Within HSE12s, Pt6Cu2Zn (Fmmm) is found to have a density of states within about 0.2 eV of the Fermi energy of 0.453 states/eV per atom.